Simulation summary

Compound & Symmetry & System & experiment & Functional & Result \\
\hline
PtCu$_2$Be$_8$Zn & No. 115 & - & - & r²SCAN & density 6.82 g/cm³; energy above competing phases 38 meV/atom; cohesive energy 4.05 eV/atom; states at Fermi level 0.13 per eV per atom \\
Cs$_2$TaNiAs$_2$ & No. 115 & - & - & r2SCAN+rVV10 & density 5.41 g/cm³; energy above competing phases 93 meV/atom; cohesive energy 3.97 eV/atom; states at Fermi level 0.63 per eV per atom \\
Na$_2$W$_2$O$_7$ & No. 64 & - & - & r²SCAN & density 5.55 g/cm³; energy above competing phases -1 meV/atom; cohesive energy 5.78 eV/atom \\
ZnSnN$_2$ & No. 26 & - & - & r²SCAN & density 6.55 g/cm³; energy above competing phases -70 meV/atom; cohesive energy 3.67 eV/atom \\
Na$_{14}$Li & No. 87 & - & - & r²SCAN & density 1.00 g/cm³; energy above competing phases 7 meV/atom; cohesive energy 1.10 eV/atom; states at Fermi level 0.42 per eV per atom \\
NaTi6O12 & C2/m & no spin & - & r²SCAN & density 3.66 g/cm³; cohesive energy 6.55 eV/atom; states at Fermi level 0.421 per eV per atom \\
Nd$_{16}$O$_{25}$ & No. 146 & - & - & r²SCAN & density 6.46 g/cm³; energy above competing phases 44 meV/atom \\
RbCuSe & No. 63 & - & - & r2SCAN+rVV10 & density 3.97 g/cm³; energy above competing phases -6 meV/atom; cohesive energy 3.35 eV/atom \\
Ta5WCrC5 & I4mm & - & - & r²SCAN & density 14.28 g/cm³; energy above competing phases 15 meV/atom; cohesive energy 8.00 eV/atom; states at Fermi level 0.47 per eV per atom \\
NiSeO4 & Cmcm & - & density = 4.808 g/cm³ (NiSO4 type, 298 K, X-ray density, X-ray powder diffraction) & r2SCAN+U & density 4.77 g/cm³; energy above competing phases -79 meV/atom \\
MgNiSiO$_4$ olivine & - & - & - & r2SCAN+U & density 4.04 g/cm³; energy above competing phases -13 meV/atom \\
Hf$_8$Ti$_8$C$_7$N$_8$ & No. 166 & - & - & PBEsol & density 9.69 g/cm³; energy above competing phases 63 meV/atom; states at Fermi level 0.28 per eV per atom \\
Cs$_5$AgP$_2$ & No. 194 & - & - & r2SCAN+rVV10 & density 4.35 g/cm³; energy above competing phases -2 meV/atom; cohesive energy 2.17 eV/atom \\
SrGeN2 & P212121 & - & - & PBEsol & density 5.53 g/cm³ \\
AlGeSbO$_6$ & No. 102 & - & - & r²SCAN & density 5.93 g/cm³; energy above competing phases -11 meV/atom; cohesive energy 5.17 eV/atom \\
Th3HfO8 & P21/c & - & - & r²SCAN & density 9.81 g/cm³; energy above competing phases 39 meV/atom; cohesive energy 7.96 eV/atom \\